Simulation summary

| Crystal | Case | Method | Remark | Change in zero-point vibrational energy (ZPVE) upon sublimation [kJ/mol] |
|---|---|---|---|---|
| solid Mg(C5Me5)(C2H12B2N)(thf) (C2H12B2N has SMILES [BH3-][N+]([BH3-])(C)C) | molecular crystal, space group P21/c, 4 formula units per primitive cell | rev-vdW-DF2 | this method missed its lab check on differences between like compounds | -4.1 |
| solid SbBr3 | molecular crystal, space group Pnma, 4 formula units per primitive cell | rev-vdW-DF2 | this method missed its lab check on differences between like compounds | -1.2 |
| solid Fe(C6H4N)(C5H5) (C6H4N has SMILES [N-]=C=C1C=CC=C1) | molecular crystal, P212121, Z = 4 (primitive cell) | rev-vdW-DF2 | this method missed its lab check on differences between like compounds | -3.5 |
| sublimation Hf2(C6H15NSi)2(NMe2)4(s) → Hf2(C6H15NSi)2(NMe2)4(g) (C6H15NSi has SMILES CC[Si]([N-2])(CC)CC) | molecular crystal, sp. gr. P21/c, Z(primitive) = 2, assumed isotypic with the Ti analogue | rev-vdW-DF2 | this method missed its lab check on differences between like compounds | -2.8 |
| solid Sc(thd)3 | ordered representation of a disordered molecular crystal, in space group C2/c, primitive cell containing 4 formula units | rev-vdW-DF2 | this method missed its lab check on differences between like compounds | -2.0 |
| solid Fe2(CO)6(Se2) | molecular crystal, space group P-1, 2 formula units per primitive cell | rev-vdW-DF2 | this method missed its lab check on differences between like compounds | -2.8 |